[r2SCAN] an interstitial O2 molecule in amorphous InGaZnO4 of low density (5.24 g/cm³), mean over sites beside voids (remark: a learned potential made the glass; not checked against measurements, and a related check on crystals missed): E_CBM - E(2-/0) = 0.19 eV, E_CBM - E(1-/0) = 0.15 eV, E_CBM - E(2-/1-) = 0.22 eV
[r²SCAN+rVV10] SiO2 glass, one triplet O2 molecule, guest stationary in the most stable position of one cell, its centre 3.03 Å from the nearest atom of the empty glass, nearest guest–host pair O–O at 3.00 Å (remark: a learned potential made the glass; the search can miss sites where the gas takes an electron or reacts): total Bader charge of the molecule = -0.02 e, molecular spin population as a fraction of that of the isolated molecule = 0.99, intramolecular bond distance = 1.224 angstrom, largest shift in position of a host atom = 0.06 angstrom, E_strain (glass) = 0.01 eV
[transition-state theory on ωB97M-V//r²SCAN+rVV10] hydroxylated α-Al2O3(0001), with 15.3 bridging OH per nm², reaction O-HfCl3* + H2O → O-HfCl2(OH)* + HCl (co-reactant's ligand exchange; following O-H* + HfCl4 → O-HfCl3* + HCl; the grafted Hf is bonded to one O and two OH of the surface), 1.37 nm² cell (remark: r2SCAN+rVV10 missed its lab check on barriers; the products lie above the transition state): log10 of the rate constant in s⁻¹ from the adsorbed state at 300 °C = 8.2, log10 of the rate constant in s⁻¹ from the adsorbed state at 400 °C = 9.0
[r²SCAN+rVV10//rev-vdW-DF2] reaction Ru(EtCp)(dmpd)* → Ru(EtCp)* + dmpd* on Ru(0001) precovered with 0.6 (EtCp) per nm², 1.59 nm² cell, dmpd: 2,4-dimethylpentadienyl (remark: the same calculation in rev-vdW-DF2 missed its lab check on clean surfaces' barriers; only an estimate, as no saddle converged): forward activation barrier from the adsorbed reactant = 0.82 eV
[HSE06] m-HfO2, point defect Re_Hf, lowest-energy structure taken separately for each charge (remark: not checked against measurements): charge-state -1 relaxation volume, Fermi level pinned to the valence band edge = 1.4 Å^3, Ω_rel for q = -1 with E_F at the conduction-band minimum = 1.4 Å^3